First-principles data

Task: estimate the PBEsol result for 6-atom Cu nucleus on H-terminated Si(110) (1 H per top Si) (lowest-energy structure found, unreacted with the surface) (remark: the same calculation in r2SCAN+rVV10 missed its lab check; a larger cell may hold a lower, longer shape; rests on an intact structure that is metastable against reacting with the surface).
Answer: binding energy per atom relative to isolated adatoms (positive = bound) 0.61 eV, energy cost of splitting off one atom as an isolated adatom 1.96 eV, energy per atom relative to the bulk metal 1.33 eV, per-atom atomization energy of the supported cluster, to free atoms and the bare surface 2.74 eV and reaction energy for dissociation into adsorbed fragments of 4 and 2 atoms 1.67 eV

Task: estimate the PBEsol result for a 3-atom Pd cluster on Ru(0001) (lowest form found, unreacted with the surface) (remark: the same calculation in r2SCAN+rVV10 missed its lab check).
Answer: binding energy per atom relative to isolated adatoms (positive = bound) 0.24 eV, energy cost of splitting off one atom as an isolated adatom 0.46 eV, energy per atom relative to the bulk metal 0.10 eV and per-atom atomization energy of the supported cluster, to free atoms and the bare surface 4.34 eV